Computed values

Task: estimate the RPBE on rescaled r²SCAN geometries result for B_i diffusion in NiSi (space group #62) (remark: not checked against measurements; a lower path may have been missed).
Answer: classical migration barrier in the [100] direction (no zero-point correction) 0.78 eV and energy barrier for [100] diffusion with zero-point vibrational energy from r2SCAN 0.78 eV